Calculated properties

Calculations on the reaction SnCl4(g) → SnCl3* + Cl* (dissociative adsorption) at two neighbouring top atoms (bare Si and bare Si) on H-covered Si(111) surface, apart from the reacting sites (1.15 nm² cell) with r2SCAN+rVV10 (remark: not checked against measurements) yield a reaction energy (from the separated reactants to the product) of -3.32 eV.
Calculations on the reaction Ir(Cp)* → Ir* + (Cp)* on Ir(111) precovered with 5.8 O per nm² (1.03 nm² cell) with rev-vdW-DF2 (remark: this method puts whole depositions too far uphill) yield a reaction energy (each species adsorbed separately) of 0.32 eV.
With RPBE//rev-vdW-DF2, we obtain for the reaction of adsorbed RuH with adsorbed H to give adsorbed Ru and adsorbed H<sub>2</sub> on the (0001) surface of ruthenium (remark: this method puts whole depositions too far uphill) a reaction energy (each species adsorbed separately) of 0.45 eV.
With optB88-vdW//rev-vdW-DF2, we obtain for the H-transfer step from adsorbed CH<sub>3</sub>N(CH<sub>2</sub>)CH<sub>3</sub> to the W(110) surface, CH<sub>3</sub>N(CH<sub>2</sub>)CH<sub>3</sub>* → CH<sub>3</sub>N(CH)CH<sub>3</sub>* + H* (remark: not checked against measurements) a reaction energy (each species adsorbed separately) of -0.43 eV.
With rev-vdW-DF2//r2SCAN+rVV10, we obtain for the reaction O-SiHCl2* + H → O-SiHCl* + HCl (ligand's removal by a hydrogen atom; following O-H* + SiHCl3 → O-SiHCl2* + HCl; the grafted Si is bonded to one O of the surface) on α-cristobalite SiO<sub>2</sub>(101) at a hydroxyl coverage of 4.9 nm⁻² (one OH per silanol Si) (1.63 nm² cell) (remark: not checked against measurements) a reaction energy (from the separated reactants to the separated products) of 0.16 eV, a reaction energy (from the separated reactants to the adsorbed products, before desorption) of -0.20 eV and a desorption energy of the gaseous product of 0.36 eV.
Calculations on the reaction CCHCHC(CH)CHC* → CCHCHC(C)CHC* + H* on Rh(111) with RPBE//rev-vdW-DF2 (remark: not checked against measurements) yield a reaction energy (each species adsorbed separately) of -0.29 eV.
With ωB97M-V//r2SCAN+rVV10, we obtain for the reaction O-H* + Mo(MeCp)(CO)2(NO) → O-Mo(CO)2(NO)* + MeCpH (Mo(MeCp)(CO)2(NO) = dicarbonyl(methylcyclopentadienyl)(nitrosyl)molybdenum) on β-Si<sub>3</sub>N<sub>4</sub>(0001) surface terminated with 6.0 OH nm⁻² and 6.0 NH nm⁻² (1.50 nm² cell) (remark: not checked against measurements; the slab has a lower form) a reaction energy (from the separated reactants to the separated products) of 1.01 eV.
With rev-vdW-DF2, we obtain for the H-transfer step from adsorbed CH<sub>2</sub>C(O)O to the Mo(110) surface, CH<sub>2</sub>C(O)O* → CHC(O)O* + H* (remark: not checked against measurements) a reaction energy (each species adsorbed separately) of 0.02 eV.
With rev-vdW-DF2, we obtain for breakdown of CCC already adsorbed on Si-terminated Mo<sub>3</sub>Si(110) into C2* and adsorbed C (remark: not checked against measurements) a reaction energy (each species adsorbed separately) of 0.30 eV.
With r2SCAN+rVV10//rev-vdW-DF2, we obtain for the O-transfer step from adsorbed CO<sub>2</sub> to the Co(0001) surface, CO<sub>2</sub>* → CO* + O* (remark: not checked against measurements) a reaction energy (each species adsorbed separately) of -1.07 eV.
With rev-vdW-DF2, we obtain for the reaction Cu(C2H5)* → Cu(C2H4)* + H* on Al-terminated θ-CuAl2(001) (remark: this method puts whole depositions too far uphill) a reaction energy (each species adsorbed separately) of 0.25 eV.
With optB88-vdW//rev-vdW-DF2, we obtain for the reaction star-C4* → CCC* + C* on Si-terminated PtSi(011) (axes b < a < c) (star-C4: three bare carbon atoms around a fourth) (remark: not checked against measurements; the surface itself rearranges) a reaction energy (each species adsorbed separately) of -0.64 eV.
Calculations on the reaction SiH3* + H* → SiH2* + H2(g) (elimination from an adsorbed fragment; the group's H leaves with the other site's H, and its Si atom bonds to that site) at two neighbouring top atoms (Si-SiH3 and Si-H) on otherwise hydrogen-covered (0001) face of 4H-SiC (0.98 nm² cell) with HSE06-D3(BJ)//r2SCAN+rVV10 (remark: not checked against measurements) yield a reaction energy (to the separated products) of 1.53 eV, a reaction energy (to the adsorbed products, before desorption) of 1.48 eV and a desorption energy of the gaseous product of 0.06 eV.
Calculations on the reaction Mo(NH)* → Mo* + NH* on Mo/N-terminated β-Mo2N(001) with RPBE//rev-vdW-DF2 (remark: this method puts whole depositions too far uphill; the program warned about an electronic state) yield a reaction energy (each species adsorbed separately) of 0.26 eV.
With optB88-vdW//rev-vdW-DF2, we obtain for the elementary step SiH<sub>3</sub>CH<sub>2</sub>CHCH<sub>2</sub>* → SiH<sub>2</sub>CH<sub>2</sub>CHCH<sub>2</sub>* + H* at the Ni/Si-terminated (111) surface of NiSi (remark: not checked against measurements) a reaction energy (each species adsorbed separately) of -0.87 eV.
With optB88-vdW//rev-vdW-DF2, we obtain for the reaction EtCpH* → (EtCp)* + H* on Al/Co-terminated CoAl(110) (EtCpH: 1-ethylcyclopentadiene) (remark: not checked against measurements) a reaction energy (each species adsorbed separately) of -0.26 eV.
With optB88-vdW//rev-vdW-DF2, we obtain for dissociation of adsorbed MoO<sub>2</sub>I<sub>2</sub> into MoOI<sub>2</sub>* and O* on Si-terminated t-MoSi<sub>2</sub>(112) (tetragonal) (remark: this method puts whole depositions too far uphill; the surface itself rearranges) a reaction energy (each species adsorbed separately) of -0.66 eV.
With rev-vdW-DF2//r2SCAN+rVV10, we obtain for the reaction Si(nPr)(OMe)3 → C6H15O3Si* + H* (by C-H scission, with the H going to the surface's N; Si(nPr)(OMe)3 = trimethoxy(propyl)silane) on clean TiN(100) surface (1.16 nm² cell) (remark: not checked against measurements) a reaction energy (from the separated reactants to the adsorbed products) of -0.64 eV.
With optB88-vdW//rev-vdW-DF2, we obtain for the reaction C2* → 2 C* on Co/Si-terminated CoSi(100) precovered with 15.4 Si per nm² (1.17 nm² cell) (remark: not checked against measurements; the surface itself rearranges) a reaction energy (each species adsorbed separately) of -0.78 eV.
With optB88-vdW//rev-vdW-DF2, we obtain for splitting of CHCO* into co-products CH* and CO* on the (111) face of platinum (remark: not checked against measurements) a reaction energy (each species adsorbed separately) of -0.95 eV.
With r2SCAN+rVV10, we obtain for the reaction CoCp2 → C10H9Co* + H* (by C-H scission; CoCp2 = bis(cyclopentadienyl)cobalt) at a full inhibitor layer of aniline (bound by aniline → C6H6N* + ½ H2; 5.4 per nm²), less one molecule per cell, on clean Cu(111) (1.48 nm² cell) (remark: not checked against measurements) a reaction energy (from the separated reactants to the adsorbed products) of 1.69 eV.
Calculations on adsorbed NH<sub>3</sub> + adsorbed O → adsorbed NH<sub>2</sub> + adsorbed OH on Al-terminated Al<sub>3</sub>Ti(110) with rev-vdW-DF2 (remark: not checked against measurements) yield a reaction energy (each species adsorbed separately) of 0.34 eV.
With ωB97M-V//r2SCAN+rVV10, we obtain for the reaction pyrrole → NC4H4* + H* (by N-H scission) on amorphous HfO<sub>2</sub> with 6.7 OH/nm² (1.19 nm² cell) (remark: not checked against measurements; one patch of a glass that a learned potential made) a reaction energy (from the separated reactants to the adsorbed products, with the surface annealed) of -0.76 eV.
Calculations on the reaction cyclo[CCCHCHCH]* → cyclo[CCCCHCH]* + H* on Al-terminated RuAl(100) with rev-vdW-DF2 (remark: not checked against measurements) yield a reaction energy (each species adsorbed separately) of 1.35 eV.
Calculations on the reaction Ta(CH3)3Cl2* + Al(CH3)2Cl* → Ta(CH3)3Cl* + Al(CH3)2Cl2* on Al-terminated Al3Ta(110) with RPBE//rev-vdW-DF2 (remark: this method puts whole depositions too far uphill; an adsorbed state has a lower form, perhaps behind a barrier) yield a reaction energy (each species adsorbed separately) of -1.03 eV.
With rev-vdW-DF2 on r2SCAN+rVV10 geometries, we obtain for the reaction Si-CH3 + H2 → Si-H + CH4 of one molecule with one Si-CH3 bond in hydrogenated a-SiC containing 42 atom % H (Si<sub>40</sub>C<sub>44</sub>H<sub>60</sub> supercell) (at one 1.89 Å bond picked for a low transition state, with the attacked Si bonded to 3 C and 1 Si, and the leaving C to 3 H and 1 Si at angles of 107°, 107° and 119° to the bond) (remark: the same calculation in r2SCAN+rVV10 missed its lab check on reaction energies; the glass is a bond-switching model) a reaction energy (from the free gas and the empty glass, with the by-product removed to the gas, negative if favourable) of -0.38 eV.
Calculations on the dissociation of adsorbed cyclo[CH(SiI<sub>2</sub>)CHCHCHCH] into adsorbed Cp and SiI<sub>2</sub> on the Ni-terminated (100) surface of δ-Ni<sub>2</sub>Si (lattice parameters b < a < c) with optB88-vdW//rev-vdW-DF2 (remark: not checked against measurements; a bond is so stretched that an adsorbate may be little more than its pieces) yield a reaction energy (each species adsorbed separately) of 0.01 eV.
Calculations on the reaction AlH2(EtCp)* → AlH(EtCp)* + H* on Al/Ni-terminated NiAl(110) with optB88-vdW//rev-vdW-DF2 (remark: this method puts whole depositions too far uphill) yield a reaction energy (each species adsorbed separately) of -0.13 eV.
Calculations on CH<sub>3</sub>O* -> HCHO* + H* on IrSi(011) with Si termination, in the b < a < c setting with RPBE//rev-vdW-DF2 (remark: not checked against measurements) yield a reaction energy (each species adsorbed separately) of 0.61 eV.
Calculations on the reaction [C5H7O2]* + HfCl4 → Cl* + [C5H7O2]HfCl3* at a full inhibitor layer of acetylacetone (enol) (bound by Hacac + OH* → C5H7O2* + H2O; 3.6 per nm²) on amorphous Al<sub>2</sub>O<sub>3</sub> with 7.2 OH/nm² (1.11 nm² cell) with HSE06-D3(BJ)//r2SCAN+rVV10 (remark: not checked against measurements; a product has no bond to the surface, and might desorb; one patch of a glass that a learned potential made; the slab has a lower form) yield a reaction energy (from the separated reactants to the adsorbed products) of -2.10 eV.
With r2SCAN+rVV10//rev-vdW-DF2, we obtain for the surface step TiF<sub>4</sub>* + SiH<sub>3</sub>* → TiF<sub>3</sub>* + SiH<sub>3</sub>F* on the silicon-terminated (111) face of C54 TiSi<sub>2</sub> (remark: this method puts whole depositions too far uphill) a reaction energy (each species adsorbed separately) of -0.26 eV.
Calculations on the reaction Hf(NMe2)3* → Hf(NMe2)2* + NMe2* (further dissociation; following Hf(NMe2)4 → Hf(NMe2)3* + NMe2*; the grafted Hf is bonded to three Ge of the surface) on bare Ge(100)-p(2×2), buckled-dimer reconstruction (1.28 nm² cell) with rev-vdW-DF2//r2SCAN+rVV10 (remark: not checked against measurements) yield a reaction energy of 2.00 eV and a reaction energy (to the product, at the best site found) of 1.23 eV.